Computed values

Task: estimate the r2SCAN+U result for CoTiF6 (space group R-3, rhombohedral).
Answer: rms displacement along one axis at 0 K (Co) 0.043 Å, rms displacement along one axis at 0 K (Ti) 0.040 Å and rms displacement along one axis at 0 K (F) 0.066 Å

Q: What does r2SCAN+rVV10 give for CdAlSbTe (space group R3m, rhombohedral)?
A: The rms displacement along one axis at 0 K (Cd) is 0.048 Å, the rms displacement along one axis at 0 K (Al) is 0.055 Å, the rms displacement along one axis at 0 K (Sb) is 0.040 Å and the rms displacement along one axis at 0 K (Te) is 0.042 Å.

Q: What does r²SCAN give for Y3(BO3)S3 (space group P-1, triclinic)?
A: The rms displacement along one axis at 0 K (Y) is 0.038 Å, the rms displacement along one axis at 0 K (B) is 0.053 Å, the rms displacement along one axis at 0 K (O) is 0.058 Å and the rms displacement along one axis at 0 K (S) is 0.049 Å.

Task: estimate the r²SCAN result for BaTe3O7 (space group P2_1/c, monoclinic).
Answer: rms displacement along one axis at 0 K (Ba) 0.043 Å, rms displacement along one axis at 0 K (Te) 0.036 Å and rms displacement along one axis at 0 K (O) 0.064 Å